First-principles data

compound	space group	method	remark	result
InGaO₃ II	-	r²SCAN	-	ε_∞ (r2SCAN) 4.09
Sr₂P₆O₁₇	P2₁, #4	r²SCAN	-	bulk modulus K 31 GPa
MoTeSe	P-3m1	r²SCAN+rVV10	-	V/N 23.5 Å³/atom
Bi4MgO9	P2/c	AMSET (on r²SCAN's bands)	-	electron mobility (μ_e) in the PD 16.2 cm2/V·s; photodiode hole mobility μ_h 3.7 cm2/V·s
strontium lanthanum telluride (SrLa₂Te₃)	P3̄m1, #164	r²SCAN+rVV10	-	calculated density 5.94 g cm⁻³; E_compound − E_competing phases 15 meV atom⁻¹; cohesive energy (E_coh) 4.86 eV/atom; N(E_F) 0.43 per eV per atom
AgHg₂BSe₄	I4̄2m, #121	r²SCAN+rVV10	-	calculated density 7.30 g cm⁻³; E_compound − E_competing phases 40 meV atom⁻¹; cohesive energy (E_coh) 2.89 eV/atom
magnesium tantalum nitride (MgTa₂N₄)	Cmcm, #63	r²SCAN	-	shear elastic modulus 93 GPa; Young modulus 245 GPa
palladium telluride (Pd₃Te₄)	R3̄m, #166	the bands' velocities (r²SCAN, with PBEsol's spin-orbit correction)	-	r2SCAN plasma frequency 4.67 eV
CuNi₂Mn₃(PO₄)₆	R3, #146	r²SCAN	the magnetic order is undecided	maximum on-site magnetic moment 2.50 Bohr magnetons; magnetization 0.12 T; energy change from FM to the most stable non-FM ordering -7 meV per magnetic atom
terbium sulfide (Tb₅S₇)	C2/m, #12	r²SCAN+rVV10	-	bulk modulus K 87 GPa
PbZrS3	Pnma	HSE06+D3	-	E_form -1.31 eV/atom
MgGa₂SiN₄	Pmn2₁, #31	HSE	-	V/N 11.0 Å³/atom